| Formula | Space group | Functional | Main EELS peak energy (TDDFT) [eV] |
|---|---|---|---|
| Pr2Rh2Cu | C2/c, No. 15 | time-dependent r2SCAN | 30.8 |
| MnPd2As | Fm-3m, No. 225 | time-dependent r2SCAN | 22.7 |
| cubic strontium iron molybdate | - | time-dependent r2SCAN | 30.5 |
| BaZnMoF7 | P2_1/c, No. 14 | time-dependent r2SCAN | 26.5 |
| MgCr4Se8 | F-43m, No. 216 | time-dependent r2SCAN | 19.5 |
| Sc2FeC2 | C2/m, No. 12 | time-dependent r2SCAN | 19.3 |
| double perovskite Ba2YMoO6 | - | time-dependent r2SCAN | 26.4 |
| antiperovskite Ca3TlN | - | time-dependent r2SCAN | 12.4 |
| CuSn4S8 | F-43m | time-dependent r2SCAN | 18.2 |
| Sc2AlB6 | Pbam, No. 55 | time-dependent r2SCAN | 21.5 |
| CaHfIr | P4/nmm, No. 129 | time-dependent r2SCAN | 14.1 |
| spinel LiTi2O4 | Fd-3m | time-dependent r2SCAN | 26.1 |